The Cu interstitial in monoclinic ordered Hf<sub>0.5</sub>Zr<sub>0.5</sub>O<sub>2</sub> (space group P2<sub>1</sub>, No. 4) (alloy with an ordered atomic arrangement) was studied in r2SCAN, where its Bader charge of the Cu atom (defect charge +3) equals 1.19 e, its Bader charge of the Cu atom (defect charge +2) equals 1.03 e, its Bader charge of the Cu atom (defect charge +1) equals 0.67 e and its Bader charge of the Cu atom (defect charge -1) equals -0.03 e.
Within r2SCAN, a Cu-for-Ga substitution in zincblende gallium arsenide (space group F-43m, No. 216) (remark: this charge state isn't settled) is found to have a Bader charge of the Cu atom (defect charge 0) of 0.25 e.
Within r2SCAN+rVV10, a top Cu atom (originally bonded to 4 Cl) carrying 1 THF on CuCl<sub>2</sub>(001) (1.67 nm² surface cell) (remark: a lower magnetic state may exist; a state may be metastable) is found to have a Bader charge of the Cu atom of 1.07 e, a total Bader charge of the ligands of 0.13 e, an outward displacement of the Cu atom of 1.44 Å, a length of the Cu atom's shortest bond to the surface of 2.26 Å and a number of the Cu atom's remaining bonds to the surface of 4.
Within r2SCAN, a Cu-for-B substitution in zincblende boron phosphide (space group F-43m, No. 216) is found to have a Bader charge of the Cu atom (defect charge +1) of 0.18 e, a Bader charge of the Cu atom (defect charge 0) of 0.12 e and a Bader charge of the Cu atom (defect charge -2) of 0.05 e.
Within r2SCAN, the Cu interstitial in tetragonal perovskite lead titanate is found to have a Bader charge of the Cu atom (defect charge +3) of 1.19 e, a Bader charge of the Cu atom (defect charge +2) of 1.03 e and a Bader charge of the Cu atom (defect charge +1) of 0.66 e.
Within r2SCAN, a Cu-for-Al substitution in alpha-aluminum fluoride is found to have a Bader charge of the Cu atom (defect charge 0) of 1.85 e, a Bader charge of the Cu atom (defect charge -1) of 1.50 e and a Bader charge of the Cu atom (defect charge -2) of 0.85 e.
Within r2SCAN, a Cu-for-Ga substitution in zincblende gallium phosphide is found to have a Bader charge of the Cu atom (defect charge -1) of 0.32 e and a Bader charge of the Cu atom (defect charge -2) of 0.26 e.